First-principles data

Formula	Symmetry	System	Method	Result
orthorhombic Au4CuSi	Cmmm, no. 65	-	r²SCAN	DOS near EF (about ±0.2 eV) 0.289 states/eV per atom; polarization-averaged intraband plasma energy 7.495 eV; mean ρ0 × λ over crystal directions 9.493 10⁻¹⁶ Ω m²
orthorhombic Ta2C	Pnnm, no. 58	-	HSE06	DOS near EF (about ±0.2 eV) 0.173 states/eV per atom
orthorhombic Ti3Fe	Immm, no. 71	-	AM05	DOS near EF (about ±0.2 eV) 1.115 states/eV per atom; avg. Fermi velocity vF 2.277 10⁵ m/s
tetragonal SrAg2PtGe	I4mm, no. 107	-	LDA	DOS near EF (about ±0.2 eV) 0.436 states/eV per atom
BaPd2Au4	I4/mmm	-	r2SCAN-L	DOS near EF (about ±0.2 eV) 0.358 states/eV per atom
MgZr2In	Fm-3m	-	HSE06	DOS near EF (about ±0.2 eV) 0.604 states/eV per atom; avg. Fermi velocity vF 3.770 10⁵ m/s
NiCu2Si	I4/mmm	-	PBEsol	DOS near EF (about ±0.2 eV) 0.357 states/eV per atom; avg. Fermi velocity vF 6.404 10⁵ m/s; isotropic shear modulus μ (Hill approximation) 56.43 GPa; isotropic Young's modulus in the Voigt–Reuss–Hill (VRH) scheme 154.2 GPa; c11 235.9 GPa; c12 214.8 GPa
tetragonal CaAg2GaGe	I4mm, no. 107	on the lattice of SrAg2GaGe	PBEsol	DOS near EF (about ±0.2 eV) 0.416 states/eV per atom
trigonal Hf2Zr2O	P-3m1, no. 164	-	r2SCAN+D3(BJ)	DOS near EF (about ±0.2 eV) 0.680 states/eV per atom
rhombohedral Nb2V3Al	R-3m, no. 166	-	r2SCAN+SOC	DOS near EF (about ±0.2 eV) 1.001 states/eV per atom
tetragonal RhAlCu4	P4/mmm, no. 123	-	HSE06	DOS near EF (about ±0.2 eV) 0.303 states/eV per atom
monoclinic Zr4CN2O	P2/m, no. 10	on the lattice of Ti4CN2O	PBEsol	DOS near EF (about ±0.2 eV) 0.260 states/eV per atom
orthorhombic La2CdCu	Amm2, no. 38	-	r2SCAN+D3(BJ)-ATM+SOC	DOS near EF (about ±0.2 eV) 1.035 states/eV per atom; avg. Fermi velocity vF 2.610 10⁵ m/s
orthorhombic CaPdZn	Imma, no. 74	-	rev-vdW-DF2	DOS near EF (about ±0.2 eV) 0.540 states/eV per atom
cubic MgHfPd2	Fm-3m, no. 225	-	r²SCAN	DOS near EF (about ±0.2 eV) 0.540 states/eV per atom; avg. Fermi velocity vF 6.514 10⁵ m/s
SnGe6Pb	R3m	-	HSE06	DOS near EF (about ±0.2 eV) 0.130 states/eV per atom